Simulation summary

Cr3Mo3Si2 (R-3, no. 148) (under 5 GPa pressure) was studied in OFR2, where its N(E) within ~0.4 eV of EF equals 0.597 states/eV per atom.

Within PET-OMat-S (machine-learned potential), Pb2MgSbAs (Cmc21, no. 36) is found to have a shear modulus (VRH average) of 13.24 GPa, a Hill Young's modulus EH of 34.82 GPa, a Poisson's ratio (Hill) of 0.315, a polycrystalline P-wave velocity of 2.652 km/s, a polycrystalline transverse sound velocity of 1.378 km/s and a θD from elastic constants of 147.3 K.